Computed values

Within r2SCAN on r2SCAN+rVV10 geometries, an unsupported 5-cation-layer Hf$_{0.5}$Zr$_{0.5}$O$_2$ (101) slab cleaved from the tetragonal P42/nmc phase (3.6 x 3.6 x 5.2 Å reference cell for hkl, interleaved Hf and Zr planes, top and bottom surfaces each with 6 H$_2$O adsorbed per 45 Å² cell) (remark: the same calculation in r2SCAN+rVV10 missed its lab check) is found to have a surface energy per unit area (mean of both faces, relative to the crystal and free H2O at 0 K) of -0.82 J m-2 and an adsorption energy per H$_2$O relative to the bare film (negative if favorable) of -0.983 eV.
Within r2SCAN on r2SCAN+rVV10 geometries, a free-standing (111) film of 5 cation layers cut from polar orthorhombic (Pca21) HfO2 (polar axis c, at -3% biaxial strain, with 1 × (OH⁻ added on the positive face and H⁺ added on the negative face) per 42 Å² cell) (remark: not checked against measurements) is found to have a surface energy per unit area (mean of both faces, relative to the equally strained crystal and free H2O at 0 K) of 0.85 J m-2, an energy relative to the bulk monoclinic (P21/c) phase without strain and free H2O at 0 K of 386.9 meV per cation and a bulk energy change from the unstrained monoclinic (P21/c) phase to the parent crystal at the slab's strain of 161.7 meV per cation.
a freestanding (011)-oriented monoclinic ZrO$_2$ (P21/c) thin film with a thickness of 8 cation layers (3 O replaced by 2 F apiece on each surface per 38 Å² cell) was studied in LDA on r2SCAN+rVV10 geometries (remark: not checked against measurements), where its surface energy per unit area (mean of both faces, relative to the crystal and free HF and H2O at 0 K) equals -0.87 J m-2, its E − E$_{ref}$ (ref.: bulk monoclinic P21/c with isolated HF and H$_2$O at 0 K) equals -257.5 meV per cation, its ΔE$_{rxn}$ per O exchanged for 2 F (clean-slab reference, HF consumed, H$_2$O formed, negative if favored) equals -2.020 eV and its magnitude of the vacuum-level offset between the two faces equals 0.00 eV.